1. SiO$_{2}$(101) (α-cristobalite, 4.9 single silanols/nm²), loss peak (mostly the O-H stretch of hydrogen-bonded OH bonded to Si; the higher in wavenumber of 2 such) in the infrared difference spectrum (after less before, reacting groups only, field normal to the surface, 20 cm-1 line width) of the step Hf-O-H* + AlMe3 → Hf-O-AlMe2* + CH4 (earlier: HfCl4 binds at O-H and loses Cl as HCl, then H2O replaces the grafted group's Cl with OH, releasing HCl (three times)), lateral cell size 1.6 nm²: r2SCAN+rVV10 (remark: not checked against measurements; the product may have lower forms) IR intensity loss per cell (equivalent single line of the same peak height) 380 km/mol
2. (001)-oriented silicon (2×1 surface, bare apart from the active site), loss peak (mostly the Ge-H stretch of GeH bonded to Ge and two Si) in the infrared difference spectrum (after less before, reacting groups only, field normal to the surface, 20 cm-1 line width) of the step Cl* + H* → HCl(g) (at the two atoms of one dimer (Ge-Cl and Ge-H)), lateral cell size 2.4 nm²: r2SCAN+rVV10 (remark: not checked against measurements; the product may have lower forms) IR intensity loss per cell (equivalent single line of the same peak height) 17 km/mol